DFT results

[r2SCAN meta-GGA] Ag2Ca6Sr (space group C2/m): ΔEf = -0.14 eV atom⁻¹
[r2SCAN meta-GGA] AuIrY2C (space group P4/mmm): interband ε2 at 0.5 eV = 41, interband ε2 at 0.75 eV = 29, interband ε2 at 1 eV = 19, interband ε2 at 1.25 eV = 15, interband ε2 at 1.5 eV = 13, interband ε2 at 2 eV = 16
[r2SCAN+rVV10] CsBeI3 (space group C2/m): mean Bader charge on cesium atoms = 0.83 e, mean Bader charge on beryllium atoms = 1.62 e, mean Bader charge on iodine atoms = -0.82 e
[r2SCAN+rVV10] HgBa2SbP (space group P2_1/m): E_hull = 12 meV/atom, energy of cohesion = 3.33 eV atom⁻¹, density = 5.93 g/cm³, formation energy with SOC = -1.044 eV atom⁻¹
[r2SCAN meta-GGA] GaMgSr3 (space group Cmcm): interband ε2 at 3 eV = 4.1, interband ε2 at 5 eV = 2.1
[r2SCAN meta-GGA] BiPd5Mn (space group P4/mmm): m(Mn) = 4.23 μ_B
[r2SCAN+rVV10] C10H8AgCuN5O8 (space group P-1): 4d orbital population per Ag atom (occupied states) = 9.8, barycentre of the filled part of the Ag 4d band referenced to the valence band edge Ev = -1.82 eV, 3d orbital population per Cu atom (occupied states) = 9.2, barycentre of the filled part of the Cu 3d band referenced to the valence band edge Ev = -2.52 eV, 2p orbital population per C atom (occupied states) = 2.2, barycentre of the filled part of the C 2p band referenced to the valence band edge Ev = -6.20 eV
[HSE06 hybrid DFT] NiRb6Si2O8 (space group P-1): calculated Eg = 4.37 eV
[r2SCAN meta-GGA] WTa6 (space group R-3): ε′(633 nm) = -1.0, ε2 at 633 nm = 11
[r2SCAN+rVV10 shifted to the HSE06 gap] PuIn2AcTe4 (space group P2/m): calculated absorption onset energy minus bandgap = 0.36 eV, direct absorption onset at α = 10 μm⁻¹ = 1.56 eV, direct absorption coefficient at 589 nm = 5.2 per μm, ideal solar cell efficiency η (thickness L = 0.5 μm, direct absorption) = 21.3 %
[r2SCAN meta-GGA] CrBAsO (space group Pmc21) (remark: metallic, and in good metals electrons carry most of the heat): bulk/shear modulus ratio = 1.66, P-wave velocity VP = 6.49 km/s, transverse speed of sound = 3.75 km/s, Debye velocity = 4.17 km/s, Debye characteristic temperature = 541 K, minimum lattice thermal conductivity = 1.5 W m-1 K-1
[r2SCAN meta-GGA] Mg2CaSr2 (space group P2_1/m): mean Bader charge on strontium atoms = 1.02 e, mean Bader charge on calcium atoms = 1.06 e, mean Bader charge on magnesium atoms = -1.55 e
[r2SCAN meta-GGA] Sc4Ge2C (space group I4/mmm): bulk modulus B = 97 GPa
[HSE06 hybrid DFT] MnBrCl2 (space group C2/m): calculated Eg = 1.87 eV
[r2SCAN meta-GGA] Mo2Hg2O7 (space group P-1): elastic stiffness constant C11 = 123 GPa, elastic stiffness constant C12 = 24.3 GPa, elastic stiffness constant C13 = 63.2 GPa, elastic stiffness constant C22 = 79.5 GPa, elastic stiffness constant C23 = 8.3 GPa, elastic stiffness constant C33 = 87.9 GPa
[r2SCAN meta-GGA] Ag2Pd15Y2 (space group R-3m): bare plasma frequency ωpl = 3.58 eV, root-mean-square Fermi velocity = 2.79 ×10⁵ m/s, figure of merit ρ0λ = 13.4 ×10⁻¹⁶ Ω m², minimum plasma energy ħω_p = 3.54 eV, highest plasma frequency ωp in any direction = 3.60 eV, ρλ product along the best axis = 12.8 ×10⁻¹⁶ Ω m²